Simulation summary

According to PBE0-D3(BJ) on r2SCAN+rVV10 geometries, the reaction Si-O + CH3OH → Si-OCH3 + H-O of one molecule with one Si-O bond in SiO2 with an amorphous structure (one bond selected for low E_TS, r = 1.63 Å, CN(attacked Si) = 4 O, CN(leaving O) = 2 Si, θ(Si–O–Si) = 125°) (remark: barely checked against measurements; a learned potential made the glass; probably about 0.2 eV too low, to judge by coupled cluster on molecules) has a barrier height ΔE‡ relative to the infinitely separated molecule and glass of 0.30 eV and an activation energy relative to the molecule's lowest-energy state next to the bond of 0.47 eV.